Task: estimate the ωB97M-V/SMD//B3LYP-D4 result for the intermediate (IM) on the aqueous-phase pathway for W–O bond breaking by NH3 in the WO2(OH)-OWO2OH cluster model of WO3 (3 further explicit waters, etchant at 1 mol/L, a path on which the metal first binds the new group; at this point: with the bond whole and a new group other than water on the metal).
Answer: W(central)–O(leaving) Wiberg index 0.55, q_IAO(central W) 2.05 e, IAO charge on the leaving O -0.83 e and Wiberg bond order (WBO) of the new tungsten–nitrogen bond 0.30

Task: estimate the ωB97M-V/SMD//B3LYP-D4 result for the transition state in the aqueous cleavage of the W-O bond of WO2(OH)-OWO2OH (a cluster model of WO3) by OH⁻ (no further explicit waters, etchant at 1 mol/L, hydrolysis; at this point: W-O breaks).
Answer: W(central)–O(leaving) Wiberg index 0.06, q_IAO(central W) 2.12 e and IAO charge on the leaving O -0.83 e